DFT results

We ran LDA on ordered HfMoS₀.₅Se₂.₅Te (Pm, No. 6) (remark: doubtful: it includes the strain energy of another functional's geometry) and found that its energy of mixing from Mo4SSe5Te2 and Hf4SSe5Te2 in the Pm structure is 42.75 meV/atom.